Calculated properties

Calculations on BiSbO₄ (Cmmm) with r2SCAN+rVV10 yield a theoretical largest energy gap near the Fermi level of 1.314 eV and a theoretical gap between the highest occupied and lowest unoccupied levels of 1.314 eV.